Computed values

gas-phase dissociative electron attachment e⁻ + AsH(NHMe)2 → As(NHMe)2⁻ + H / B2GP-PLYP-D3(BJ)//ωB97X-D3(BJ) (remark: not checked against measurements) / thermodynamic threshold (T = 0 K): 2.10 eV
amorphous InGaZnO4 with a low mass density of 5.24 g cm⁻³, O atom (bonded to 1 In, 1 Ga and 1 Zn; 3.53 Å from the defect) at an O vacancy (charge 0; the missing O was bonded to 1 In and 2 Zn; nearest metals In at 1.7 Å, Zn at 1.7 Å, Zn at 2.9 Å, Ga at 3.1 Å and Ga at 3.3 Å) / LAK on r2SCAN geometries (remark: such values missed their lab check; a learned potential made the glass) / electric quadrupole coupling constant C_Q of the O-17 nucleus: 5.03 MHz
polar Pca2₁ ZrO2 containing Mg on 3.12% of cation sites together with compensating O-site vacancies on 1.56% of O sites, (111) epitaxial film, biaxial strain of -2%, alloy modelled by one Zr31MgO63 SQS, spatially uniform switching where the spacer layers turn polar and the polar layers turn into spacers / r2SCAN meta-GGA (remark: the same calculation in r2SCAN+rVV10 missed its lab check; real films switch at far lower fields) / forward intrinsic coercive field (maximum-slope estimate from the switching path): 6.9 MV/cm / intrinsic coercive field for backward switching, from the steepest slope of the energy path: 3.7 MV/cm
Si2H6 adsorbed on hydroxylated rutile SnO2(110), with 4.7 terminal OH and 4.7 bridging OH per nm², coverage 0.78 per nm², reacted: split into 2 × SiH3 (on O), 1 Si-Si bond opened / rev-vdW-DF2//r2SCAN+rVV10 (remark: not checked against measurements; electrons probably enter the slab's conduction band, so it's sensitive to the cell and method; depends on the slab's thickness; other products may be lower) / reactive adsorption energy from the gas (negative if exothermic): -1.77 eV
bulk InAs (F-43m) in which 3.7% of the indium sites are occupied by tin (impurity density 6.6×10²⁰ cm⁻³), non-SOC calculation, ordered array of charge-neutral dopants, undoped r2SCAN+rVV10 cell parameters / HSE06 on r2SCAN geometries (remark: this method missed its lab check) / calculated doping-induced band gap change between the host-like band edges: -0.114 eV
regular Ga-O bond near the interface of Al2O3 on GaN(0001), 0.1 Å into the amorphous Al2O3 from interface 1, the Ga face, (0001), of GaN against Al2O3, total charge 0, reaction: Ga-O + H2 → Ga-H + H-O / HISS + transition-state theory with a kT/h prefactor (remark: one path at one site in one model; not checked against measurements) / order of magnitude, log10(k/s⁻¹), of the forward rate with zero-point vibrational energy correction at 125 °C: 1.8 / order of magnitude, log10(k/s⁻¹), of the forward rate with zero-point vibrational energy correction at 400 °C: 6.6 / log10 k_−1 (k_−1 in s⁻¹, reverse step, ZPE-corrected) at 125 °C: 8.9 / log10 k_−1 (k_−1 in s⁻¹, reverse step, ZPE-corrected) at 400 °C: 10.8
a-InGaZnO (In:Ga:Zn = 1:3:2), O atom (neighbours Zn at 1.94 Å (which has 4 O), In at 2.05 Å (6 O), Zn at 2.07 Å (6 O), Zn at 2.14 Å (5 O)), quenched structure 2, no defects, broadening of 1 eV, energy axis shifted so the ZnO peak matches experiment / r2SCAN with half a core hole (remark: such values missed their lab check; a learned potential made the glass) / E_onset (O K-edge, σ = 0.25 Mb): 531.78 eV / center of mass of the O K-edge XAS spectrum between 528 and 548 eV: 538.74 eV / E_peak (O K-edge XAS, peak 1 of 3): 535.2 eV / energy of the 2nd of 3 maxima in the oxygen K-edge X-ray absorption spectrum: 539.6 eV / photon energy at the 3rd of 3 O K-edge absorption maxima: 545.7 eV
single Ir atom on freestanding monolayer h-BN with one N vacancy / HSE06+rVV10 on r2SCAN+rVV10 geometries (remark: the same calculation in r2SCAN+rVV10 missed its lab check) / E_sheet + E_free atom − E_sheet+atom at the most stable site: 8.71 eV / ETS (through-sheet penetration, free atom = 0): -4.45 eV / energy at the global minimum site vs. adatom on the pristine sheet: -7.81 eV / energy of the penetration transition state referenced to the adatom on the pristine sheet: -3.55 eV